Computed values

We ran LDA on a free-standing 2D crystal of ordered W0.5Mo0.5Se2 (C2/m) (1 layer) and found that its cleaving energy is 0.3 J m⁻².

When a free-standing 2D crystal of 4H-SnS2 (1 layer) is calculated with PBEsol+D3(BJ), the cleaving energy is 0.6 J m⁻².

We ran revPBE on a free-standing 2D crystal of BN (P-6m2) (1 layer) (remark: doubtful: it includes the strain energy of another functional's geometry) and found that its cleaving energy is -0.2 J m⁻².

When a free-standing 2D crystal of TiSeTe (P3m1) (1 layer) is calculated with PBE+D3(BJ), the cleaving energy is 0.6 J m⁻².

We ran PBE+D3(BJ) on a sheet of Bi2Te3 (R-3m) (3 layers) and found that its cleaving energy is 0.5 J m⁻².

When a sheet of MoSTe (P63mc) (5 layers) is calculated with LDA, the cleaving energy is 0.5 J m⁻².

When a free-standing 2D crystal of TaTiS2Te2 (C2/m) (1 layer) is calculated with PBE+D3(BJ), the cleaving energy is 0.5 J m⁻².

We ran PBE+D3(BJ) on a free-standing 2D crystal of ScSbSeTe2 (R3m) (2 layers) and found that its cleaving energy is 0.7 J m⁻².